Simulation summary

When rhombohedral manganese metal (#166) is calculated with DFT (r2SCAN), the density of electronic states g(E) within roughly 0.2 eV on either side of the Fermi level is 1.297 states/eV per atom and the avg. Fermi velocity v$_{F}$ is 2.956 10⁵ m/s.

We ran PET-MAD-S 1.6 (machine-learned potential) on HfZr3Nb2N6 (P-6m2) and found that its elastic modulus C$_{44}$ is 154.7 GPa, its Poisson's ratio from the Hill-averaged bulk and shear moduli is 0.209, its longitudinal wave velocity of the polycrystalline aggregate is 7.381 km s⁻¹, its polycrystalline transverse sound velocity is 4.474 km s⁻¹ and its θ$_{D}$^el is 653.1 K.

When SrCaSSe (R3m) is calculated with r2SCAN+D3(BJ)-ATM (remark: without LO-TO splitting), the highest optical phonon frequency at Γ is 240 cm⁻¹.

When InAl2N3 (Cmc21) is calculated with hybrid DFT (HSE06), the calculated electronic band gap is 3.52 eV.